Calculated properties

r2SCAN predicts that a neutral Au-on-Mg antisite in B2 MgAu (space group Pm-3m) (32-atom cell, Mg-rich) (remark: doubtful: it includes the strain energy of another functional's geometry) has an E<sub>f</sub> of 2.27 eV.

LDA predicts that Cd<sub>2</sub>TiSnO<sub>6</sub> (space group R3, #146) has a volume per atom of 12.1 Å3/atom.

HSE06@PBE predicts that a two-dimensional structure of cadmium(II) chloride (space group R-3m, #166) (number of layers: 4) has an E<sub>vac</sub> − E<sub>CBM</sub> of 4.04 eV.

RPBE predicts that the (11-20) surface of hcp Pt (space group P63/mmc) (5.5 Å film) has a workfunction of 5.30 eV. In experiments on Pt (fcc (A1), Fm-3m), the work function is 5.3 eV (thermionic).